Q: What does derived from G₀W₀@r²SCAN (with r²SCAN's spin-orbit coupling added) give for KGeSiH (P63mc)?
A: The calculated G0W0+SOC band-gap mismatch relative to a target of 1.7 eV is 0.71 eV.